DFT results

- SiO2/Si(001) (model 3), Si dangling bond (backed by three Si, a model of the Pb1 centre) (charge +1; 1.4 Å into the Si from the interface; nearest its centre are Si at 0.0 Å, Si at 2.3 Å and Si at 2.3 Å) in a stack: PBEsol on HSE06 geometries (remark: atoms' shifts narrowly missed their lab check; one small model of the interface) initial-state Si 2p binding-energy shift caused by the defect (one atom 0.0 Å from the defect's centre) 1.41 eV, initial-state Si 2p binding-energy shift caused by the defect (one atom 2.3 Å from the defect's centre, the lower in value of 2 sorts there) 0.56 eV, initial-state Si 2p binding-energy shift caused by the defect (one atom 2.3 Å from the defect's centre, the higher in value of 2 sorts there) 0.67 eV, initial-state Si 2p binding-energy shift caused by the defect (one atom 2.4 Å from the defect's centre) 0.60 eV, initial-state Si 2p binding-energy shift caused by the defect (one atom 3.1 Å from the defect's centre) 0.62 eV, initial-state O 1s binding-energy shift caused by the defect (one atom 3.2 Å from the defect's centre) 0.44 eV